Simulation summary

Si3Ge (P-4m2) with P on 0.694% of the Si sites (2.5×10²⁰ cm⁻³), ordered alloy, periodic array of neutral dopants, site beside 4 Si, at the undoped r2SCAN lattice, a competing form, moved to the site beside 2 Si and 2 Ge, site symmetry mm2
functional: r²SCAN
remark: not checked against measurements
energy relative to the preferred configuration with -42m site symmetry: 0.020 eV
average bond length around P: 2.380 Å
smallest first-neighbour distance around phosphorus: 2.344 Å
largest first-shell P–neighbor separation: 2.416 Å
deviation of the phosphorus position from the ideal site: 0.00 Å

Si3Ge (P-4m2) with P on 4.17% of the Si sites (1.5×10²¹ cm⁻³), ordered alloy, periodic array of neutral dopants, site beside 4 Si, at the undoped r2SCAN lattice, a competing form, moved to the site beside 2 Si and 2 Ge, site symmetry mm2
functional: r²SCAN
remark: not checked against measurements
energy relative to the preferred configuration with -42m site symmetry: 0.010 eV
average bond length around P: 2.381 Å
smallest first-neighbour distance around phosphorus: 2.342 Å
largest first-shell P–neighbor separation: 2.421 Å
deviation of the phosphorus position from the ideal site: 0.01 Å